First-principles data

[r2SCAN, of the electrons alone, at long wavelengths] Ra2ZrSe4 (Pnma): optical birefringence = 0.106, index of refraction (n) = 2.310
[HSE06, of the electrons alone, at long wavelengths] Ta2O3F4 (P4/m): optical birefringence = 0.030, index of refraction (n) = 1.604
[r2SCAN, of the electrons alone, at long wavelengths] alpha-Bi2O3: optical birefringence = 0.163, index of refraction (n) = 2.470; vs experiment: refractive index 2.45 (at 589 nm)
[r2SCAN, of the electrons alone, at long wavelengths] BBeNaO3 (#9): optical birefringence = 0.060, index of refraction (n) = 1.489
[r2SCAN, of the electrons alone] dolomite-type B2BaO6Ti: optical birefringence = 0.232, index of refraction (n) = 1.963
[r2SCAN, of the electrons alone, at long wavelengths] PtSe4Zr (#164): optical birefringence = 0.971, index of refraction (n) = 3.720
[r2SCAN, of the electrons alone, at long wavelengths] B2F7K (#5): optical birefringence = 0.018, index of refraction (n) = 1.321
[r2SCAN, of the electrons alone, at long wavelengths] MgGeTe2 (R-3m): optical birefringence = 0.391, index of refraction (n) = 4.040
[r2SCAN, of the electrons alone, at long wavelengths] Be2Cl6Zn (#72): optical birefringence = 0.114, index of refraction (n) = 1.631
[r2SCAN, of the electrons alone, at long wavelengths] CsLiPb2Te3 (R3m): optical birefringence = 0.673, index of refraction (n) = 3.081
[r2SCAN, of the electrons alone, at long wavelengths] Cl4I2Pb3 (#164): optical birefringence = 0.158, index of refraction (n) = 2.167
[r2SCAN, of the electrons alone, at long wavelengths] LuAgS2 (I41md): optical birefringence = 0.133, index of refraction (n) = 2.660